First-principles data

| Compound | Space group | Case | Functional | Remark | Result | experiment |
|---|---|---|---|---|---|---|
| rhombohedral ordered Ga0.375Al0.625P | R3m | neutral point defect Al(P) (site 7 of 8), 48-atom supercell, referenced to the pure elements | WC | doubtful: it includes the strain energy of another functional's geometry | defect formation energy 4.05 eV | - |
| tetragonal Ti-Mo compound Ti4Mo | I4/m | (101) surface plane, slab thickness = 8.7 Å | r²SCAN+D3(BJ)-ATM | - | density of states within about 0.2 eV of the Fermi level 1.245 states/eV per atom | - |
| orthorhombic cuprous chromite | Cmcm | point defect Pb(Cu), 1 of 8 replaced | WC | - | computed widest gap near the Fermi level 0.324 eV; computed gap between filled and empty levels 0.000 eV | undoped CuCrO2 (R-3m): band gap 3.2 eV |
| cubic Cs2CrF6 (cesium chromium fluoride) | Fm-3m | (110) surface plane, slab thickness = 12.6 Å | HLE16 | - | largest spin moment on one atom 2.392 μB | - |
| tetragonal Ta4AlSi (tantalum aluminum silicide) | I422 | point defect Mo(Ta), 1 of 16 replaced | GGA-PBEsol | - | substitution energy 0.38 eV | - |
| monoclinic InGaNb2O8 (indium gallium niobium oxide) | P2 | - | r²SCAN | doubtful: two programs disagree under PBEsol | hole mass (harmonic mean over directions) 2.509 m_e | - |
| MgH4O2I2 | C2/m | S substituting for I, 1 in 6 | BEEF-vdW | doubtful: it includes the strain energy of another functional's geometry | substitution energy 1.95 eV | - |
| tetragonal NaCd2InS4 (sodium cadmium indium sulfide) | I-42m | - | PET-OMAD-S (machine-learned potential) | - | energy of formation -0.74 eV per atom | - |
| Y2OS2 | P21/c | (001) surface, 6.7 Å film | HSE | - | computed band gap 3.49 eV | - |
| rhombohedral ordered Hg0.5Mg0.5Te | R3m | (11-20) surface plane, slab thickness = 6.9 Å | GGA-PBEsol | - | surface energy 0.29 J/m² | - |
| monoclinic Cd3HgSeTe3 | Cm | (010) surface plane, slab thickness = 11.3 Å | HISS | - | computed smallest direct gap 1.935 eV | - |
| monoclinic La-Au-Al compound La2Au7Al3 | P2/m | neutral point defect Vac(Au) (site 5 of 5), 24-atom supercell | r²SCAN+SOC | - | density of states within about 0.4 eV of the Fermi level 0.464 states/eV per atom | - |
| cubic Y-Ir-In compound Y4IrIn | F-43m | point defect Co(Ir), 1 of 4 replaced | r²SCAN | - | lattice constant a 13.65 Å; mean distance from the doped site to its 6 nearest neighbours 2.784 Å; change in volume per atom -0.876 % | - |
| HfCoGe | Pnma | (001) surface, 10.7 Å film | HISS | - | computed band gap 0.00 eV | - |
| hexagonal HfZrTiN3 (hafnium zirconium titanium nitride) | P-6m2 | point defect Ta(Hf) (site 1 of 2), 1 of 8 replaced | GGA-PBEsol | - | density of states within about 0.4 eV of the Fermi level 0.295 states/eV per atom | - |
| FeCo5 | P4/mmm | (110) surface, 5.2 Å film | vdW-DF-C09 | doubtful: it includes the strain energy of another functional's geometry | surface energy 3.46 J/m² | - |
| monoclinic Sc3Bi2Se (scandium bismuth selenide) | C2/m | neutral point defect Vac(Bi) (site 3 of 3), 36-atom supercell, referenced to the pure elements | MACE-MPA-0 (machine-learned potential) | - | defect formation energy 2.32 eV | - |
| YCuS2 | Pnma | (100) surface, 6.6 Å film | r²SCAN | - | surface energy 0.61 J/m² | - |
| monoclinic rubidium carbodiimide | C2/m | neutral point defect Vac(Rb), 35-atom supercell | optB88-vdW | - | net spin moment of the cell 1 μB; largest spin moment on one atom 0.091 μB | - |
| tetragonal Mn2Co4Ga2C (manganese cobalt gallium carbide) | I4/mmm | - | GGA-PBEsol | - | volume 10.7 Å³ per atom | - |
| tetragonal La-Au-Ga compound La2Au2Ga | P4/mbm | (100) surface plane, slab thickness = 11.8 Å | GGA-PBEsol | - | surface energy 1.15 J/m² | - |
| Sr5Ir3O12 | P-62m | Ru substituting for Ir, 1 in 6 | r²SCAN+D3(BJ) | doubtful: the cells may be in different spin or electronic states, so their differences needn't come from the stated change | density of states within about 0.4 eV of the Fermi level 0.285 states/eV per atom | - |
| TiNb2Mo | Fm-3m | W substituting for Nb, 1 in 32 | r²SCAN+rVV10 | - | substitution energy -0.03 eV | - |
| monoclinic K2PbZrSe4 (potassium lead zirconium selenide) | P2/m | neutral point defect Se(i), 32-atom supercell, referenced to the pure elements | MACE-MPA-0 (machine-learned potential) | - | defect formation energy 1.02 eV | - |